Calculated properties

## Nb5CrO6 (P4/mmm, No. 123), (201)-oriented surface
r²SCAN results
surface energy: 1.79 J/m2

## AcCoNi2 (R-3m), (0001) surface
PBEsol results
surface energy: 1.34 J/m2

## VNbSe6 (Pm, No. 6), (10-2)-oriented surface
r²SCAN+rVV10 results
surface energy: 0.23 J/m2

## Li2MnSn3O8 (R-3m), (01-15) surface
r²SCAN+U results
surface energy: 1.08 J/m2

## In2FeCu3Te6 (P-4m2, No. 115), (102)-oriented surface
r²SCAN+rVV10 results
remark: may be polar
surface energy: 0.51 J/m2

## RhCo2 (Pnma, No. 62), (101)-oriented surface
r²SCAN results
surface energy: 2.32 J/m2

## Pd6FeTm (P4/mmm, No. 123), (111)-oriented surface
r²SCAN results
surface energy: 1.71 J/m2

## Sc2BiTe (P-6m2), (10-12) surface
r²SCAN results
surface energy: 0.80 J/m2

## Sn4Ba3Ge2 (P-3m1, No. 164), (0001)-oriented surface
r²SCAN results
surface energy: 0.71 J/m2

## VTiLa2O6 (C2/m, No. 12), (11-1)-oriented surface
r²SCAN results
remark: may be polar
surface energy: 1.49 J/m2

## GaRu3Ge2 (P4/mmm, No. 123), (001)-oriented surface
r²SCAN results
surface energy: 1.75 J/m2

## CaZnZrS4 (P4122), (110) surface
r²SCAN results
surface energy: 0.48 J/m2

## Mn2ZrYC2 (P-4m2, No. 115), (103)-oriented surface
r²SCAN+rVV10 results
surface energy: 1.94 J/m2

## GaLiSiSe4 (I-4, No. 82), (211)-oriented surface
r²SCAN results
remark: may be polar
surface energy: 0.46 J/m2

## Cs7Sc4VS12 (P3m1), (0001) surface
r²SCAN results
remark: may be polar
surface energy: 0.47 J/m2

## double perovskite MgLa2GeO6, (02-21)-oriented surface
r²SCAN results
surface energy: 1.45 J/m2

## AgFeF5 (C2/c), (10-2) surface
r²SCAN+U results
surface energy: 0.49 J/m2

## Zn3MgSe4 (Pmn21, No. 31), (100)-oriented surface
r²SCAN results
surface energy: 0.40 J/m2

## CdCoTb4 (F-43m, No. 216), (331)-oriented surface, non-spin-polarized
r²SCAN results
surface energy: 1.18 J/m2

## TmFePt6 (P4/mmm), (111) surface
r²SCAN results
surface energy: 1.99 J/m2

## Zr2CuN3 (R3m, No. 160), (11-20)-oriented surface
r²SCAN results
surface energy: 1.92 J/m2

## SbAs (R-3m, No. 166), (0001)-oriented surface
r²SCAN+D4 results
surface energy: 0.16 J/m2

## Nb15Al3Sn2 (R-3), (11-23) surface
r²SCAN results
surface energy: 2.21 J/m2

## Fe8Nb3Zr (P3m1, No. 156), (10-13)-oriented surface
r²SCAN results
surface energy: 2.60 J/m2

## Ag4Ti (I4/m, No. 87), (110)-oriented surface
r²SCAN results
surface energy: 1.37 J/m2

## GaRhMn (P3m1, No. 156), (01-11)-oriented surface
r²SCAN results
surface energy: 1.62 J/m2

## CoReB (Pnma, No. 62), (112)-oriented surface, non-spin-polarized
r²SCAN results
surface energy: 2.88 J/m2

## LiZn3Sc2S6 (P3m1), (0001) surface
r²SCAN+rVV10 results
surface energy: 0.56 J/m2

## Fe2Mn (I4/mmm, No. 139), (100)-oriented surface
r²SCAN results
surface energy: 2.09 J/m2

## Rb7Cu6O13 (Cmcm), (010) surface
r²SCAN+U results
surface energy: 0.11 J/m2

## Fe5Co4Sn (R-3m), (0001) surface
r²SCAN results
surface energy: 1.82 J/m2

## SiI2 (R-3, No. 148), (11-20)-oriented surface
r²SCAN results
surface energy: 0.01 J/m2